Calculated properties

Crystal & System & Theory & Net Bader charge on the adsorbate's original atoms [e] & Work function change on adsorption [eV] \\
\hline
MoOCl$_{4}$ on clean Mo(110) & coverage 0.89 per nm², reacted: split into MoOCl (on Mo) and 3 × Cl (on Mo), 3 Mo-Cl bonds opened & r²SCAN+rVV10 & -3.15 & -0.37 \\